Computed values

Si(100)-2×1 with the dangling bond of every dimer atom saturated by one H, etch step H2O2(g) → H2O (near the surface, with no covalent bond to it) + O (on the site's neighbour Si and the site's own Si), with the surface's Si-Si (the named bond) parted (the first reaction of H2O2 near the Si-Si back bond of (*Si)2(*SiH)Si(OH)), 1.18 nm² cell
functional: r2SCAN+rVV10
TS bond distance of the O–O bond cleaved in the reaction: 1.72 angstrom
lower bound on the wavenumber of the unstable (imaginary) mode at the TS: 355 cm^-1